Simulation summary

[PBEsol, harmonic] GaZr₂GeTe₂ [P4̄m2]: lowest Γ-point optical phonon frequency (PBEsol, negative if imaginary) = 95 cm^-1, highest zone-centre vibrational frequency in PBEsol neglecting LO–TO splitting = 222 cm^-1, PBEsol-calculated frequency of the lowest-lying cell-doubling phonon (negative for an unstable mode) = 55 cm^-1, most negative phonon frequency (PBEsol, 0 if no imaginary modes) = 0 cm^-1, highest phonon frequency calculated with PBEsol = 225 cm^-1, ⟨ω_ph⟩ from PBEsol = 152 cm^-1
[PBE] niobium vanadium antimonide NbV₆Sb [Pmm2]: calculated density = 7.20 g/cm^3, energy above the convex hull of competing phases = 63 meV per atom, cohesion energy = 5.31 eV per atom, total DOS at the Fermi energy = 0.77 per eV per atom
[r²SCAN] thorium cobalt silicide ThCoSi [I4₁md]: calculated density = 9.16 g/cm^3, energy above the convex hull of competing phases = 58 meV per atom, cohesion energy = 5.73 eV per atom, total DOS at the Fermi energy = 0.68 per eV per atom
[r²SCAN, for the best-conducting or the mean polarisation] CaGaAl intermetallic [P6̄m2]: ħω_p of the lowest plasmon (most conductive polarisation or polarisation average) = 13.22 eV
[HSE06] Zr(BO3)F [Pmma] (remark: without LO-TO splitting): ω_max(Γ) = 1434 cm^-1
[r²SCAN+rVV10] barium gallium telluride BaGa₂Te₄ [Cccm]: highest hole effective mass in any crystal direction = 0.96 m_e, energy separation between the highest and second-highest valence bands at the VBM k-point = 0.00 eV, minimum interband spacing to the next-higher band over near-edge electron states = 1.34 eV, minimum energy spacing between the highest and second-highest valence bands near the band edge = 0.00 eV, absolute CBM offset between spin channels = 0.00 eV, energy separation between the VBM and the opposite-spin valence band edge = 0.00 eV
[HSE06] LiTa(BO₃)₂ [R3̄]: calculated lowest direct bandgap = 5.78 eV, calculated band gap including spin-orbit coupling = 5.69 eV
[r²SCAN+D3] Y(NH₂)₃ [P2₁/c]: net magnetic moment μ = 0.00 μB/atom
[r²SCAN+rVV10] K₄ZnPF₃ [P6₃/mmc]: net magnetic moment μ = 0.00 μB/atom
[r²SCAN+rVV10] potassium cobalt phosphide KCo₂P₂ [I4/mmm]: net magnetic moment μ = 0.00 μB/atom
[r²SCAN] TlAlO2 [R32]: r2SCAN electronic dielectric constant = 4.91
[r²SCAN] indium telluride InTe [Cmc2₁]: net magnetic moment μ = 0.00 μB/atom
[r²SCAN+rVV10] Ca3Pb [Pm-3m]: net magnetic moment μ = 0.00 μB/atom
[HSE06 with spin-orbit coupling] defect chalcopyrite CdGa₂Te₄ [I4̄]: proportion of conduction band edge spin polarization along one axis, HSE06 hybrid functional = 50 %, overall single-axis fraction of the CBM spin texture (HSE06) = 50 %, valence-band-edge valley splitting calculated with HSE06 = 0.000 meV, E_g^dir − E_g (HSE06+SOC) = 0.00 eV
[r²SCAN] K₂BaMgPt intermetallic [P4/nmm]: solar-weighted absorptance of a planar surface = 43 %, localised surface plasmon Q factor (−ε_1/ε_2) for 633 nm light = 0.88, reflectivity at 633 nm = 54 %, visible light transmission (VLT) at 10 nm film thickness = 69 %, reflectance difference between polarizations at 633 nm = 12 points, ⟨ε_2^inter⟩ (λ = 800–2500 nm) = 15.6
[r²SCAN+rVV10] RbAuBr2Cl [C2/m]: calculated density = 5.13 g/cm^3, energy above the convex hull of competing phases = -6 meV per atom, cohesion energy = 2.85 eV per atom